* sodium barium antimonide Na2BaSb2 [I4/mmm]: r2SCAN+rVV10 magnetic moment 0.00 μB/atom
* CsLuOF2 [P4/mmm]: DFT-PBE magnetic moment 0.00 μB/atom
* RaSr2Br6 [P-3m1]: r2SCAN+rVV10 magnetic moment 0.00 μB/atom
* copper gallium sulfide CuGaS2 [Pna2_1]: DFT-PBE magnetic moment 0.00 μB/atom